Simulation summary

transition-state theory on optB88-vdW//r2SCAN+rVV10 gives the reaction O-H* + RuO4 → O-RuO3(OH)* at a full inhibitor layer of trimethoxy(phenyl)silane (bound by SiPh(OMe)3 + H* → SiC8H11O2* + CH4O; 2.1 per nm²) on non-crystalline SiO2 with 4.1 surface OH groups per square nanometer (1.45 nm² cell, gas at 10 Pa) (remark: not checked against measurements; one patch of a glass that a learned potential made; the slab has a lower form; with estimated vibrations) a log10[k(250 °C)/s⁻¹] for the adsorbed precursor state reacting of -1.3.